First-principles data

| Compound | Space group | measured | Theory | Remark | Result |
|---|---|---|---|---|---|
| RuCaO4 | Pbcn, No. 60 | - | r2SCAN+rVV10 | - | maximum local magnetic moment 0.85 μ_B; μ0M 0.00 T; energy advantage of parallel spin alignment over the best alternative arrangement -16 meV per magnetic atom |
| Fe7Rh2Al | P4/mmm | - | PBEsol | - | maximum local magnetic moment 2.81 μ_B; μ0M 1.74 T; magnitude of the spin polarization at the Fermi level 26 %; energy advantage of parallel spin alignment over the best alternative arrangement 13 meV per magnetic atom |
| LaThSc2Ge2 | P4/mmm | - | r²SCAN | - | maximum local magnetic moment 0.35 μ_B; μ0M 0.18 T; magnitude of the spin polarization at the Fermi level 14 %; energy advantage of parallel spin alignment over the best alternative arrangement 6 meV per magnetic atom |
| GdGaO3 | Pnma | - | HSE06 | - | maximum local magnetic moment 6.87 μ_B; μ0M 0.00 T; energy advantage of parallel spin alignment over the best alternative arrangement -1 meV per magnetic atom |
| Ni6Co14Li | P-3m1, No. 164 | - | r²SCAN | the magnetic order is undecided | maximum local magnetic moment 1.93 μ_B; μ0M 1.52 T; magnitude of the spin polarization at the Fermi level 54 %; energy advantage of parallel spin alignment over the best alternative arrangement 0.0 meV per magnetic atom |
| BaMn3P4O14 | P2_1/c, No. 14 | - | r2SCAN+U | the magnetic order is undecided | maximum local magnetic moment 4.29 μ_B; μ0M 0.21 T; energy advantage of parallel spin alignment over the best alternative arrangement -3 meV per magnetic atom |
| AlFeW9 | Cmmm, No. 65 | - | r²SCAN | - | maximum local magnetic moment 2.49 μ_B; μ0M 0.00 T; magnitude of the spin polarization at the Fermi level 0.00 %; energy advantage of parallel spin alignment over the best alternative arrangement -87 meV per magnetic atom |
| V7HfGd7SiO32 | Cm, No. 8 | - | HSE06 | the magnetic order is undecided | maximum local magnetic moment 6.89 μ_B; μ0M 0.13 T; energy advantage of parallel spin alignment over the best alternative arrangement -1 meV per magnetic atom |
| AlCo3Fe2 | P-3m1, No. 164 | - | r²SCAN | - | maximum local magnetic moment 3.00 μ_B; μ0M 1.70 T; magnitude of the spin polarization at the Fermi level 100 %; energy advantage of parallel spin alignment over the best alternative arrangement 141.9 meV per magnetic atom |
| VLi2F6 | C2/m, No. 12 | - | r²SCAN | the magnetic order is undecided | maximum local magnetic moment 0.77 μ_B; μ0M 0.12 T; energy advantage of parallel spin alignment over the best alternative arrangement 0.0 meV per magnetic atom |
| Ni4In2RhRuO12 | R3 | - | r²SCAN | - | maximum local magnetic moment 1.51 μ_B; energy advantage of parallel spin alignment over the best alternative arrangement -66 meV per magnetic atom |
| Mo3Cr2LiO12 | P-1, No. 2 | - | HSE06 | - | maximum local magnetic moment 3.07 μ_B; μ0M 0.00 T; energy advantage of parallel spin alignment over the best alternative arrangement -5 meV per magnetic atom |
| Hg2AgSc5 | I4/mcm, No. 140 | - | r²SCAN | the magnetic order is undecided | maximum local magnetic moment 0.28 μ_B; μ0M 0.16 T; magnitude of the spin polarization at the Fermi level 0.00 %; energy advantage of parallel spin alignment over the best alternative arrangement 3 meV per magnetic atom |
| Chevrel-phase Mo6YbS8 | - | ordered moment 1.7 μB (Chevrel phase, for Yb, on Yb3+ ions only, about half of the Yb, Mössbauer spectroscopy) | r²SCAN | the magnetic order is undecided | maximum local magnetic moment 0.36 μ_B; μ0M 0.02 T; magnitude of the spin polarization at the Fermi level 42 %; energy advantage of parallel spin alignment over the best alternative arrangement 1 meV per magnetic atom |
| ScBi16GdAs6Te18 | P1, No. 1 | - | r2SCAN+rVV10 | the magnetic order is undecided | maximum local magnetic moment 7.03 μ_B; μ0M 0.06 T; energy advantage of parallel spin alignment over the best alternative arrangement -1 meV per magnetic atom |
| Be5CuO6 | P4_2/mmc, No. 131 | - | r2SCAN+U | - | maximum local magnetic moment 0.66 μ_B; μ0M 0.00 T; energy advantage of parallel spin alignment over the best alternative arrangement -3 meV per magnetic atom |
| Pt2Co | C2/m, No. 12 | - | r²SCAN | the magnetic order is undecided | maximum local magnetic moment 2.21 μ_B; μ0M 0.73 T; magnitude of the spin polarization at the Fermi level 37 %; energy advantage of parallel spin alignment over the best alternative arrangement 2 meV per magnetic atom |
| Ga2CoK | Cmme, No. 67 | - | r²SCAN | - | maximum local magnetic moment 1.25 μ_B; μ0M 0.00 T; magnitude of the spin polarization at the Fermi level 0.00 %; energy advantage of parallel spin alignment over the best alternative arrangement -27 meV per magnetic atom |
| double perovskite barium nickel tungstate | - | ordered moment 2.3 μB (perovskite, for Ni, neutron diffraction) | r²SCAN | - | maximum local magnetic moment 1.68 μ_B; μ0M 0.00 T; energy advantage of parallel spin alignment over the best alternative arrangement -21.3 meV per magnetic atom |
| Y5Sb4 | Cmce, No. 64 | - | r²SCAN | - | maximum local magnetic moment 0.26 μ_B; μ0M 0.11 T; magnitude of the spin polarization at the Fermi level 8 %; energy advantage of parallel spin alignment over the best alternative arrangement 16 meV per magnetic atom |
| Ru7AlInPr16Na7O48 | P-1, No. 2 | - | r²SCAN | 4f moments left out; the magnetic order is undecided | maximum local magnetic moment 1.59 μ_B; μ0M 0.03 T; energy advantage of parallel spin alignment over the best alternative arrangement -9 meV per magnetic atom |
| Sm6Ni16Si7 | Fm-3m | - | r²SCAN | 4f moments left out; the magnetic order is undecided | maximum local magnetic moment 0.28 μ_B; μ0M 0.09 T; magnitude of the spin polarization at the Fermi level 16 %; energy advantage of parallel spin alignment over the best alternative arrangement 4 meV per magnetic atom |
| MnCsN2 | Cmce, No. 64 | - | r²SCAN | - | maximum local magnetic moment 1.10 μ_B; μ0M 0.00 T; magnitude of the spin polarization at the Fermi level 0.00 %; energy advantage of parallel spin alignment over the best alternative arrangement -128 meV per magnetic atom |
| Al20Ga6NiNa2O41 | C2/m, No. 12 | - | r²SCAN | - | maximum local magnetic moment 1.61 μ_B; μ0M 0.00 T; energy advantage of parallel spin alignment over the best alternative arrangement -7 meV per magnetic atom |